First-principles data

DFT-r2SCAN run on ZnTiF6 in R-3 finished: RMS displacement per Cartesian direction of F atoms at 0 K = 6.5 pm, RMS displacement per Cartesian direction of F atoms at 300 K = 11.8 pm, RMS displacement per Cartesian direction of Ti atoms at 0 K = 4.0 pm, RMS displacement per Cartesian direction of Ti atoms at 300 K = 8.3 pm, RMS displacement per Cartesian direction of Zn atoms at 0 K = 4.3 pm, RMS displacement per Cartesian direction of Zn atoms at 300 K = 9.2 pm
DFT-r2SCAN run on TiSnO4 in I4_1md finished: RMS displacement per Cartesian direction of O atoms at 0 K = 5.3 pm, RMS displacement per Cartesian direction of O atoms at 300 K = 7.1 pm, RMS displacement per Cartesian direction of Ti atoms at 0 K = 4.1 pm, RMS displacement per Cartesian direction of Ti atoms at 300 K = 7.2 pm, RMS displacement per Cartesian direction of Sn atoms at 0 K = 3.0 pm, RMS displacement per Cartesian direction of Sn atoms at 300 K = 5.6 pm
DFT-r2SCAN run on Zn3BeSe4 in P-43m finished: RMS displacement per Cartesian direction of Be atoms at 0 K = 7.1 pm, RMS displacement per Cartesian direction of Be atoms at 300 K = 10.4 pm, RMS displacement per Cartesian direction of Zn atoms at 0 K = 4.7 pm, RMS displacement per Cartesian direction of Zn atoms at 300 K = 10.5 pm, RMS displacement per Cartesian direction of Se atoms at 0 K = 4.1 pm, RMS displacement per Cartesian direction of Se atoms at 300 K = 8.8 pm
DFT-r2SCAN run on Pb2ZrTiO6 in I4mm finished: RMS displacement per Cartesian direction of Pb atoms at 0 K = 4.1 pm, RMS displacement per Cartesian direction of Pb atoms at 300 K = 13.3 pm